Simulation summary

[DFT-r2SCAN] atom of boron inserted among 3 Ti, 2 Ge and 4 Si neighbours in a void of the amorphous Ti0.50(Si,Ge)0.50 contact film on Si0.5Ge0.5 (sample no. 16, site no. 2): extra volume due to the impurity atom = -1.06 Å3, energy change remaining after removal of the dopant = 0.0011 eV, size of the volume change retained after the dopant is taken out = 0.37 Å3
[DFT-r2SCAN] arsenic dopant replacing germanium at site 3 of atomic plane 4 (coordinated by 2 Ge and 2 Si) at the interface between Si0.5Ge0.5 and amorphous Ti0.50(Si,Ge)0.50, sample 22: extra volume due to the impurity atom = 1.77 Å3, energy change remaining after removal of the dopant = 0.00074 eV, size of the volume change retained after the dopant is taken out = 0.31 Å3